{"formula": "SrSnHfZrO6", "sg": "R3m", "case": "-1% biaxial strain in the (0001) plane", "xc": "DFT-PBE", "remark": "doubtful", "mean electron mass [m_e]": 0.88}
{"formula": "ordered Ba0.5Ca0.5TiO3", "sg": "P4/mmm", "xc": "AM05", "mean electron mass [m_e]": 0.57}
{"formula": "rock-salt lithium chloride", "case": "at 3 GPa", "xc": "GLLB-SC", "mean electron mass [m_e]": 0.47}
{"formula": "Zn2SnGeO6", "sg": "R3", "case": "+0.8% biaxial strain in the (0001) plane", "xc": "DFT-PBEsol", "mean electron mass [m_e]": 0.19}
{"formula": "MgSnBr6", "case": "sheet", "xc": "LDA+U", "remark": "doubtful", "mean electron mass [m_e]": 0.82}
{"formula": "GeSc2Se2Te2", "sg": "I-4m2", "case": "+1% biaxial strain in the (001) plane", "xc": "DFT-PBEsol", "remark": "doubtful: the gap is so narrow that the bands may be inverted", "mean electron mass [m_e]": 0.45}
{"formula": "Sr3Hf2SnO9", "sg": "P4/mmm", "case": "at 5 GPa", "xc": "LAK", "mean electron mass [m_e]": 0.45}
{"formula": "HgBe3S2Se2", "sg": "Pmm2", "case": "+2% biaxial strain in the (010) plane", "xc": "LDA (VWN)", "mean electron mass [m_e]": 0.22}
{"formula": "CdPbSe2", "sg": "R-3m", "xc": "DFT-PBEsol", "remark": "doubtful: the gap is so narrow that the bands may be inverted", "mean electron mass [m_e]": 0.19}
{"formula": "ordered Ge0.25Si0.75O2", "sg": "C2", "case": "+2% biaxial strain in the (001) plane", "xc": "mBJ", "mean electron mass [m_e]": 0.87}
{"formula": "γ-magnesium dihydride", "xc": "DFT-PBE", "mean electron mass [m_e]": 0.52}
{"formula": "sarcopside-type Ni3P2O8", "xc": "DFT-r2SCAN", "remark": "doubtful", "mean electron mass [m_e]": 2.93}